DFT results

AlBN₂ in P3m1, No. 156 / DFT-PBE / isotropic shear modulus μ (Hill approximation) 142.8 GPa / Hill Young's modulus E_H 358.5 GPa / elastic constant C11 426.3 GPa / elastic constant C12 167.8 GPa / elastic constant C13 92.23 GPa